First-principles data

crystal	symmetry	method	total magnetic moment without the Er 4f contribution [μB per formula unit]
tetragonal GdErO₂Br₂	No. 99	r2SCAN+rVV10	0.00
rhombohedral GdEr₄Al₁₅	No. 166	r2SCAN	0.00